First-principles data

Na2K3RbAs2 (No. 156)
functional: r²SCAN
calculated minimum vertical band gap: 0.582 eV

Mg3RhAl3Si2 (P31m)
functional: GGA-PBEsol
density of states N(E) averaged over approximately EF ± 0.4 eV: 0.326 states/eV per atom

Ni2TaS3 (No. 11)
functional: PBEsol+DMFT
largest local d moment surviving at long times in the paramagnet: 0.170 μ_B
largest instantaneous d-electron local moment: 1.034 μ_B
mass enhancement factor: 1.415

Mo2CeCSi2 (No. 123), As_Si, 1-in-8 replacement
functional: HSE
substitutional energy: 0.10 eV

Y3Ag2Si4 (C2/m), (010) surface, 6.3 Å film
functional: PET-OMat-S (machine-learned potential)
surface energy per unit area: 1.18 J/m^2

Pt2CoCr (No. 139), (100) surface plane, 3.7 Å slab
functional: DFT-LDA
remark: not the ground state
work function φ: 5.06 eV

ordered GaSe0.5S0.5 (No. 10), two-dimensional structure, thickness of 2 layers
functional: HISS
calculated E_gap: 3.00 eV

RuO2 (P42/mnm), Na substituting for Ru, 1 in 8
functional: HSE
substitutional energy: 1.52 eV

SnIrCa (No. 129)
functional: GGA-PBEsol
lowest optical phonon frequency at Γ (imaginary shown as negative): 84.47 cm^-1

L12 Fe3Ga (Pm-3m), Au substituting for Fe, 1 in 24
functional: r²SCAN
substitutional energy: 0.71 eV

TlHClBr (Cm), (010) surface, 12.5 Å film
functional: HISS
calculated E_gap: 4.66 eV

Ti4SiGeW2C8 (No. 8)
functional: r2SCAN+rVV10
density of states N(E) averaged over approximately EF ± 0.4 eV: 0.292 states/eV per atom

CdMgSTe (No. 160), (11-20) surface plane, 6.5 Å slab
functional: GGA-PBEsol
valence band maximum below the vacuum level: 5.55 eV

Sn2Mn (No. 140), Be_Sn, 1-in-16 replacement
functional: HSE
density of states N(E) averaged over approximately EF ± 0.4 eV: 0.395 states/eV per atom
electron spin polarization in an energy window around EF: -11.29 %
total spin magnetic moment of the cell: 31.5 μ_B
max. atomic spin moment ms: 4.245 μ_B

PdPbBa2O4 (No. 139)
functional: DFT-LDA
remark: doubtful: it includes the strain energy of another functional's geometry
excess enthalpy over a mechanical mixture of I4/mmm Ba3PdO4 and I4/mmm Pb3PdO4: -75.56 meV atom⁻¹

PtNi6 (R-3m), (11-20) surface, 3.8 Å film
functional: EAM (force field)
surface energy per unit area: 2.23 J/m^2